Calculated properties

With LAK on r2SCAN geometries, we obtain for an In atom (neighbours O at 2.02, 2.11, 2.20 and 2.22 Å; nearest metal Zn at 2.77 Å; 1.6 Å from the defect) with the most spin in its sphere at an O vacancy (charge +1; the missing O was bonded to 2 In and 1 Zn; nearest metals In at 1.6 Å, Zn at 2.1 Å, In at 2.5 Å, In at 2.6 Å and Zn at 2.7 Å) in amorphous In-Zn oxide (In:Zn = 5:1) (remark: not checked against measurements; a learned potential made the glass; it may ionize in a larger cell; the isotropic part lacks core polarization; this form is never the stable one in HSE06) a ¹¹⁵In Fermi contact hyperfine coupling of 1861 MHz, a ¹¹⁵In A-tensor principal value (smallest by absolute value) of 1792 MHz, a middle eigenvalue of the In-115 hyperfine matrix (ordered by magnitude) of 1800 MHz and a largest-magnitude principal value of the ¹¹⁵In hyperfine tensor of 1989 MHz. Calculations on an In atom (neighbours O at 2.06, 2.10, 2.15, 2.18 and 2.21 Å; nearest metal Zn at 3.07 Å; 4.63 Å from the defect) at an O vacancy holding one H (charge 0; as H on metal; the missing O was bonded to 2 In and 2 Zn; nearest metals Zn at 1.9 Å, In at 2.0 Å, Zn at 2.0 Å, In at 2.5 Å and In at 3.5 Å) in amorphous oxide with a metal composition of In:Ga:Zn = 2:1:3 with LAK on r2SCAN geometries (remark: not checked against measurements; a learned potential made the glass; it may ionize in a larger cell; the isotropic part lacks core polarization; this form is never the stable one in HSE06) yield a ¹¹⁵In Fermi contact hyperfine coupling of 76.0 MHz, a ¹¹⁵In A-tensor principal value (smallest by absolute value) of 75.0 MHz, a middle eigenvalue of the In-115 hyperfine matrix (ordered by magnitude) of 76.0 MHz and a largest-magnitude principal value of the ¹¹⁵In hyperfine tensor of 78.0 MHz. Calculations on an In atom (neighbours O at 2.03, 2.05, 2.17, 2.21, 2.32 and 2.47 Å; nearest metal In at 3.07 Å; 4.85 Å from the defect) at an O vacancy holding two H (charge +1; as H2; the missing O was bonded to 2 In, 1 Ga and 1 Zn; nearest metals Ga at 2.0 Å, Zn at 2.6 Å, In at 2.8 Å, In at 3.1 Å and In at 3.6 Å) in amorphous oxide with a metal composition of In:Ga:Zn = 3:2:1 with LAK on r2SCAN geometries (remark: not checked against measurements; a learned potential made the glass; it may ionize in a larger cell; the isotropic part lacks core polarization; this form is never the stable one in HSE06) yield a ¹¹⁵In Fermi contact hyperfine coupling of 170 MHz, a ¹¹⁵In A-tensor principal value (smallest by absolute value) of 167 MHz, a middle eigenvalue of the In-115 hyperfine matrix (ordered by magnitude) of 168 MHz and a largest-magnitude principal value of the ¹¹⁵In hyperfine tensor of 175 MHz. With DFT-r2SCAN, we obtain for an In atom (neighbours O at 2.06, 2.06, 2.09 and 2.11 Å; nearest metal Zn at 3.24 Å; 5.4 Å from the defect) at an O vacancy (charge +1; the missing O was bonded to 1 In, 1 Ga and 2 Zn; nearest metals In at 1.9 Å, Zn at 2.3 Å, Zn at 2.4 Å, Ga at 2.7 Å and Zn at 3.6 Å) in low-density a-InGaZnO4 (ρ = 5.24 g/cm³) (remark: not checked against measurements; a learned potential made the glass; this method's Ga and In couplings were 30 to 70% too small in two measured radicals; the isotropic part lacks core polarization; this form is never the stable one in HSE06) a ¹¹⁵In Fermi contact hyperfine coupling of 158 MHz, a ¹¹⁵In A-tensor principal value (smallest by absolute value) of 154 MHz, a middle eigenvalue of the In-115 hyperfine matrix (ordered by magnitude) of 155 MHz and a largest-magnitude principal value of the ¹¹⁵In hyperfine tensor of 164 MHz. With LAK on r2SCAN geometries, we obtain for an In atom (neighbours O at 2.10, 2.14, 2.15, 2.20, 2.20 and 2.62 Å; nearest metal Zn at 3.20 Å; 4.19 Å from the defect) at interstitial H (charge 0; as H on metal; nearest metals In at 2.3 Å, Ga at 2.3 Å, In at 2.4 Å, Ga at 2.4 Å and Ga at 2.9 Å) in amorphous oxide with a metal composition of In:Ga:Zn = 2:2:1 (remark: a learned potential made the glass; the isotropic part lacks core polarization; this form is never the stable one in HSE06) a ¹¹⁵In Fermi contact hyperfine coupling of 64.3 MHz, a ¹¹⁵In A-tensor principal value (smallest by absolute value) of 57.4 MHz, a middle eigenvalue of the In-115 hyperfine matrix (ordered by magnitude) of 58.2 MHz and a largest-magnitude principal value of the ¹¹⁵In hyperfine tensor of 77.4 MHz. With LAK on r2SCAN geometries, we obtain for an In atom (neighbours O at 2.12, 2.12, 2.13, 2.21 and 2.21 Å; nearest metal In at 3.15 Å; 2.12 Å from the defect) at an O vacancy (charge +1; the missing O was bonded to 2 In and 1 Ga; nearest metals In at 1.8 Å, In at 2.1 Å, Ga at 2.6 Å, Ga at 3.2 Å and Ga at 3.4 Å) in amorphous In-Ga oxide (In:Ga = 2:1) (remark: not checked against measurements; a learned potential made the glass; the isotropic part lacks core polarization; this form is never the stable one in HSE06) a ¹¹⁵In Fermi contact hyperfine coupling of 340 MHz, a ¹¹⁵In A-tensor principal value (smallest by absolute value) of 304 MHz, a middle eigenvalue of the In-115 hyperfine matrix (ordered by magnitude) of 309 MHz and a largest-magnitude principal value of the ¹¹⁵In hyperfine tensor of 406 MHz. With DFT-r2SCAN, we obtain for an In atom (neighbours O at 2.10, 2.11, 2.14, 2.16, 2.31 and 2.37 Å; nearest metal In at 2.99 Å; 4.02 Å from the defect) at an O vacancy holding one H (charge 0; as H on metal; the missing O was bonded to 2 In, 1 Ga and 1 Zn; nearest metals In at 1.9 Å, In at 2.0 Å, In at 2.6 Å, In at 2.8 Å and Ga at 3.4 Å) in amorphous oxide with a metal composition of In:Ga:Zn = 2:3:1 (remark: not checked against measurements; a learned potential made the glass; this method's Ga and In couplings were 30 to 70% too small in two measured radicals; the isotropic part lacks core polarization; this form is never the stable one in HSE06) a ¹¹⁵In Fermi contact hyperfine coupling of 72.4 MHz, a ¹¹⁵In A-tensor principal value (smallest by absolute value) of 71.6 MHz, a middle eigenvalue of the In-115 hyperfine matrix (ordered by magnitude) of 72.0 MHz and a largest-magnitude principal value of the ¹¹⁵In hyperfine tensor of 73.6 MHz. With LAK on r2SCAN geometries, we obtain for an In atom (neighbours O at 2.16, 2.21, 2.22, 2.24, 2.25 and 2.29 Å; nearest metal Ga at 3.13 Å; 4.91 Å from the defect) at an O vacancy (charge +1; the missing O was bonded to 1 In, 1 Ga and 1 Zn; nearest metals Zn at 1.7 Å, Ga at 2.0 Å, In at 2.2 Å, Ga at 2.8 Å and Zn at 3.5 Å) in amorphous oxide with a metal composition of In:Ga:Zn = 2:1:1 (remark: not checked against measurements; a learned potential made the glass; it may ionize in a larger cell; the isotropic part lacks core polarization; this form is never the stable one in HSE06) a ¹¹⁵In Fermi contact hyperfine coupling of 38.3 MHz, a ¹¹⁵In A-tensor principal value (smallest by absolute value) of 36.7 MHz, a middle eigenvalue of the In-115 hyperfine matrix (ordered by magnitude) of 37.0 MHz and a largest-magnitude principal value of the ¹¹⁵In hyperfine tensor of 41.1 MHz. Calculations on an In atom (neighbours O at 2.07, 2.10, 2.10, 2.24 and 2.33 Å; nearest metal Zn at 3.06 Å; 4.61 Å from the defect) at an O vacancy (charge +1; the missing O was bonded to 2 Ga and 1 Zn; nearest metals Ga at 1.6 Å, Zn at 1.8 Å, Ga at 2.0 Å, Ga at 3.3 Å and Ga at 3.4 Å) in amorphous oxide with a metal composition of In:Ga:Zn = 1:1:4 with DFT-r2SCAN (remark: not checked against measurements; a learned potential made the glass; it may ionize in a larger cell; this method's Ga and In couplings were 30 to 70% too small in two measured radicals; the isotropic part lacks core polarization; this form is never the stable one in HSE06) yield a ¹¹⁵In Fermi contact hyperfine coupling of 354 MHz, a ¹¹⁵In A-tensor principal value (smallest by absolute value) of 349 MHz, a middle eigenvalue of the In-115 hyperfine matrix (ordered by magnitude) of 349 MHz and a largest-magnitude principal value of the ¹¹⁵In hyperfine tensor of 363 MHz. With LAK on r2SCAN geometries, we obtain for an In atom (neighbours O at 2.10, 2.12, 2.23, 2.24 and 2.26 Å; nearest metal Ga at 3.11 Å; 1.98 Å from the defect) at an O vacancy holding one H (charge 0; as H on metal; the missing O was bonded to 1 In, 1 Ga and 2 Zn; nearest metals In at 2.0 Å, In at 2.0 Å, Zn at 2.1 Å, Ga at 2.6 Å and Zn at 3.3 Å) in amorphous In-Ga-Zn oxide (In:Ga:Zn = 1:1:2) (remark: not checked against measurements; a learned potential made the glass; it may ionize in a larger cell; the isotropic part lacks core polarization; this form is never the stable one in HSE06) a ¹¹⁵In Fermi contact hyperfine coupling of 1343 MHz, a ¹¹⁵In A-tensor principal value (smallest by absolute value) of 1297 MHz, a middle eigenvalue of the In-115 hyperfine matrix (ordered by magnitude) of 1305 MHz and a largest-magnitude principal value of the ¹¹⁵In hyperfine tensor of 1426 MHz. Calculations on an In atom (neighbours O at 2.12, 2.16, 2.21 and 2.24 Å; nearest metal Zn at 3.02 Å; 1.76 Å from the defect) with the most spin in its sphere at an O vacancy (charge +1; the missing O was bonded to 2 In and 2 Zn; nearest metals In at 1.8 Å, Zn at 2.3 Å, In at 2.6 Å, Zn at 3.2 Å and Zn at 3.3 Å) in amorphous In-Zn-O with In:Zn = 1:3 with HSE06 on r2SCAN geometries (remark: not checked against measurements; a learned potential made the glass; it may ionize in a larger cell; this method's Ga and In couplings were 30 to 70% too small in two measured radicals; the isotropic part lacks core polarization; this form is never the stable one in HSE06) yield a ¹¹⁵In Fermi contact hyperfine coupling of 4388 MHz, a ¹¹⁵In A-tensor principal value (smallest by absolute value) of 4295 MHz, a middle eigenvalue of the In-115 hyperfine matrix (ordered by magnitude) of 4300 MHz and a largest-magnitude principal value of the ¹¹⁵In hyperfine tensor of 4569 MHz. Calculations on an In atom (neighbours O at 2.10, 2.10, 2.11, 2.13 and 2.20 Å; nearest metal Ga at 2.98 Å; 5.59 Å from the defect) at an O vacancy holding one H (charge 0; as H on metal; the missing O was bonded to 1 In, 1 Ga and 1 Zn; nearest metals Ga at 1.8 Å, In at 2.1 Å, Zn at 2.5 Å, Ga at 2.9 Å and Zn at 3.1 Å) in amorphous In-Ga-Zn oxide (In:Ga:Zn = 1:2:1) with LAK on r2SCAN geometries (remark: not checked against measurements; a learned potential made the glass; it may ionize in a larger cell; the isotropic part lacks core polarization; this form is never the stable one in HSE06) yield a ¹¹⁵In Fermi contact hyperfine coupling of 176 MHz, a ¹¹⁵In A-tensor principal value (smallest by absolute value) of 171 MHz, a middle eigenvalue of the In-115 hyperfine matrix (ordered by magnitude) of 171 MHz and a largest-magnitude principal value of the ¹¹⁵In hyperfine tensor of 187 MHz. Calculations on an In atom (neighbours O at 2.04, 2.05, 2.06 and 2.20 Å; nearest metal In at 3.05 Å; 2.26 Å from the defect) at an O vacancy (charge +1; the missing O was bonded to 4 In; nearest metals In at 2.1 Å, In at 2.3 Å, In at 2.4 Å, In at 2.4 Å and Zn at 3.3 Å) in amorphous In-Zn-O with In:Zn = 1:1 with DFT-r2SCAN (remark: not checked against measurements; a learned potential made the glass; it may ionize in a larger cell; this method's Ga and In couplings were 30 to 70% too small in two measured radicals; the isotropic part lacks core polarization; this form is never the stable one in HSE06) yield a ¹¹⁵In Fermi contact hyperfine coupling of 563 MHz, a ¹¹⁵In A-tensor principal value (smallest by absolute value) of 541 MHz, a middle eigenvalue of the In-115 hyperfine matrix (ordered by magnitude) of 543 MHz and a largest-magnitude principal value of the ¹¹⁵In hyperfine tensor of 605 MHz. Calculations on an In atom (neighbours O at 2.09, 2.14, 2.18, 2.28 and 2.42 Å; nearest metal In at 3.13 Å; 2.01 Å from the defect) at an O vacancy (charge +1; the missing O was bonded to 2 In and 1 Ga; nearest metals Ga at 1.7 Å, In at 2.0 Å, In at 2.3 Å, Ga at 3.4 Å and Ga at 3.4 Å) in amorphous In-Ga-O with In:Ga = 1:2 with DFT-r2SCAN (remark: not checked against measurements; a learned potential made the glass; this method's Ga and In couplings were 30 to 70% too small in two measured radicals; the isotropic part lacks core polarization; this form is never the stable one in HSE06) yield a ¹¹⁵In Fermi contact hyperfine coupling of 1294 MHz, a ¹¹⁵In A-tensor principal value (smallest by absolute value) of 1257 MHz, a middle eigenvalue of the In-115 hyperfine matrix (ordered by magnitude) of 1260 MHz and a largest-magnitude principal value of the ¹¹⁵In hyperfine tensor of 1365 MHz. Calculations on an In atom (neighbours O at 2.06, 2.10, 2.15, 2.23 and 2.33 Å; nearest metal In at 2.96 Å; 2.34 Å from the defect) at an O vacancy (charge +1; the missing O was bonded to 2 In and 1 Ga; nearest metals Ga at 2.0 Å, In at 2.3 Å, In at 2.7 Å, Zn at 3.6 Å and Ga at 3.8 Å) in amorphous oxide with a metal composition of In:Ga:Zn = 10:1:1 with HSE06 on r2SCAN geometries (remark: not checked against measurements; a learned potential made the glass; this method's Ga and In couplings were 30 to 70% too small in two measured radicals; the isotropic part lacks core polarization; this form is never the stable one in HSE06) yield a ¹¹⁵In Fermi contact hyperfine coupling of 461 MHz, a ¹¹⁵In A-tensor principal value (smallest by absolute value) of 436 MHz, a middle eigenvalue of the In-115 hyperfine matrix (ordered by magnitude) of 437 MHz and a largest-magnitude principal value of the ¹¹⁵In hyperfine tensor of 512 MHz. Calculations on an In atom (neighbours O at 2.09, 2.10 and 2.13 Å; nearest metal Zn at 3.06 Å; 2.38 Å from the defect) with the most spin in its sphere at an O vacancy holding two H (charge +1; as one H on metal and a hydroxyl; the missing O was bonded to 2 In and 1 Ga; nearest metals Ga at 1.9 Å, In at 2.4 Å, In at 2.5 Å, Zn at 3.2 Å and Zn at 3.7 Å) in amorphous oxide with a metal composition of In:Ga:Zn = 5:1:6 with LAK on r2SCAN geometries (remark: not checked against measurements; a learned potential made the glass; the isotropic part lacks core polarization; this form is never the stable one in HSE06) yield a ¹¹⁵In Fermi contact hyperfine coupling of 6786 MHz, a ¹¹⁵In A-tensor principal value (smallest by absolute value) of 6671 MHz, a middle eigenvalue of the In-115 hyperfine matrix (ordered by magnitude) of 6676 MHz and a largest-magnitude principal value of the ¹¹⁵In hyperfine tensor of 7011 MHz.